Computed values

## FeCo3 (#221)
r²SCAN results
E_f: -0.01 eV/atom

## NbVCr (#74)
r²SCAN results
calculated density: 7.51 g/cm^3
decomposition energy ΔEd (compound minus competing phases): 23 meV/atom
atomisation energy per atom: 4.87 eV/atom
DOS at EF: 0.45 per eV per atom